DFT results

- Zn2SSe [I41/amd, #141], under an applied pressure of 2 GPa: DFT-PBEsol density of states within about 0.2 eV of the Fermi level 0.287 states/eV per atom
- MgBe5S2Te4 [P3m1, #156], uniaxially strained by -3% along [0001]: PBEsol+D3(BJ) energy relative to the unstrained cell 7.982 meV/atom, uniaxial stress, positive in tension -4.161 GPa